Computed values

formula  symmetry  theory  remark  highest-frequency Γ mode without LO–TO splitting [1/cm]
Co1 Ga3 La1  I4mm  PET-OMat-S (machine-learned potential)  without LO-TO splitting  256